Ti2CGe MAX phase, -0.75% strain applied along the [0001] axis | PBEsol | mean transverse strain 0.203 %
rhombohedral SnSi6C7 (space group R3m), -1.5% strain applied along the [0001] axis | PBEsol | mean transverse strain 0.180 %
Sc2InGaO6 (space group P-3m1), +1.5% uniaxial strain along [0001] | PBE | mean transverse strain -0.250 %
trigonal W3MoB8 (space group P3m1), +0.8% strain applied along the [0001] axis | PBE | mean transverse strain -0.187 %
trigonal Ti2Sn2S7Se (space group P3m1), -0.8% strain applied along the [1-100] axis | PBE+D3(BJ) | mean transverse strain 0.184 %
trigonal Sn2S2SeTe (space group P3m1), -0.5% strain applied along the [0001] axis | PBE+D3(BJ) | mean transverse strain 0.074 %
rhombohedral GaAl3O6 (space group R3), -3% strain applied along the [0001] axis | PBE | mean transverse strain 0.610 %
4H-carborundum, -1% strain applied along the [11-20] axis | PBEsol | mean transverse strain 0.153 %
4H diamond (carbon) (space group P6_3/mmc), +0.8% strain applied along the [0001] axis | PBEsol | mean transverse strain -0.025 %
trigonal NaTi2O3 (space group P-3m1), -3.6% strain applied along the [11-20] axis | PBE | mean transverse strain 1.050 %
rhombohedral GaAl3P3As (space group R3m), +2.4% strain applied along the [0001] axis | LDA | mean transverse strain -0.475 %
hexagonal zinc metatitanate, +0.8% strain applied along the [11-20] axis | PBE | mean transverse strain -0.271 %